First-principles data

Calculations on ZrGeF6 [P2/c] with HSE06 yield an ion-clamped dielectric constant of 2.76, a refraction index of 1.66, a n_max − n_min of 0.088, a sub-bandgap reflectance of 0.062 and an electronic polarisability of 9.18 Å³ per formula unit.

With r²SCAN, we obtain for RbAsO2 [Pbcm] an ion-clamped dielectric constant of 2.96, a lattice contribution to the static dielectric constant of 3.57, a refraction index of 1.72, a n_max − n_min of 0.170, a sub-bandgap reflectance of 0.070 and an electronic polarisability of 7.51 Å³ per formula unit.

Calculations on SrZrO3 [Pnma] with r²SCAN yield an ion-clamped dielectric constant of 4.25, a lattice contribution to the static dielectric constant of 31.3, a refraction index of 2.06, a n_max − n_min of 0.009, a sub-bandgap reflectance of 0.120 and an electronic polarisability of 8.62 Å³ per formula unit.

Calculations on Al2TeS4 [I4/m] with r²SCAN yield an ion-clamped dielectric constant of 6.20, a lattice contribution to the static dielectric constant of 9.36, a refraction index of 2.49, a n_max − n_min of 0.543, a sub-bandgap reflectance of 0.182 and an electronic polarisability of 25.4 Å³ per formula unit.

Calculations on Cu2CdGeSe2S2 [C2] with HSE06 yield an ion-clamped dielectric constant of 7.51, a refraction index of 2.74, a n_max − n_min of 0.094, a sub-bandgap reflectance of 0.217 and an electronic polarisability of 27.9 Å³ per formula unit.

Calculations on stannous carbonate [Pnma] with r2SCAN and r2SCAN+rVV10 (remark: has imaginary modes) yield an ion-clamped dielectric constant of 3.74, a refraction index of 1.93, a n_max − n_min of 0.328, a sub-bandgap reflectance of 0.101, an electronic polarisability of 7.79 Å³ per formula unit and a highest polar LO phonon frequency of 1608 cm-1.

With HSE06, we obtain for Cr2Ti4O11 [P-1] an ion-clamped dielectric constant of 5.68, a refraction index of 2.38, a n_max − n_min of 0.166, a sub-bandgap reflectance of 0.167 and an electronic polarisability of 25.5 Å³ per formula unit.

With HSE06, we obtain for CaAu2O4 [I41/a] an ion-clamped dielectric constant of 5.58, a refraction index of 2.36, a n_max − n_min of 0.298, a sub-bandgap reflectance of 0.164 and an electronic polarisability of 13.1 Å³ per formula unit.

With r2SCAN and r2SCAN+rVV10, we obtain for MgAs2Se4 [R-3m] an ion-clamped dielectric constant of 15.6, a lattice contribution to the static dielectric constant of 105, a refraction index of 3.94, a n_max − n_min of 1.073, a sub-bandgap reflectance of 0.355 and an electronic polarisability of 31.2 Å³ per formula unit.

With r2SCAN and r2SCAN+rVV10, we obtain for In8Te12S3 [C2/c] (remark: has imaginary modes) an ion-clamped dielectric constant of 11.1, a refraction index of 3.33, a n_max − n_min of 0.149, a sub-bandgap reflectance of 0.289, an electronic polarisability of 137 Å³ per formula unit and a highest polar LO phonon frequency of 307 cm-1.

With r2SCAN+U and HSE06, we obtain for ZnVO(SeO3)2 [P21/c] an ion-clamped dielectric constant of 3.37, a lattice contribution to the static dielectric constant of 4.20, a refraction index of 1.84, a n_max − n_min of 0.163, a sub-bandgap reflectance of 0.087 and an electronic polarisability of 16.4 Å³ per formula unit.

Calculations on Y3Ag4AsS8 [R-3m] with r²SCAN (remark: has imaginary modes) yield an ion-clamped dielectric constant of 9.86, a refraction index of 3.14, a n_max − n_min of 0.299, a sub-bandgap reflectance of 0.267, an electronic polarisability of 59.6 Å³ per formula unit and a highest polar LO phonon frequency of 291 cm-1.